With r2SCAN+rVV10, we obtain for Bi2ScS4Br in C2/m a mean Bader charge (Bi) of 1.40 e, a mean Bader charge (Sc) of 1.88 e, a mean Bader charge (S) of -1.01 e and a mean Bader charge (Br) of -0.62 e.
Calculations on Eu(BH4)3 in Fm-3c with r2SCAN yield an energy above hull of 77 meV/atom, a cohesive energy of 3.28 eV/atom and a density of 1.85 g/cm³.